Calculated properties

With hybrid DFT (HSE06), we obtain for an O vacancy next to a substitutional Zr impurity at the Hf site in m-HfO2 (charge -1, spin 1/2, on the O site with 4 Hf at a mean 2.20 Å, about C1 symmetry, nucleus: Hf with 6 O at 2.08 to 2.21 Å, 3.27 Å from the atom with the most spin) (remark: hardly checked against measurements for such a metal; the orbital term is left out, and may be large; the isotropic part lacks core polarization) a Hf-177 isotropic HFCC of -19.0 MHz and a ¹⁷⁷Hf dipolar HFC A_dip (A∥ = A_iso + 2A_dip) of 5.45 MHz.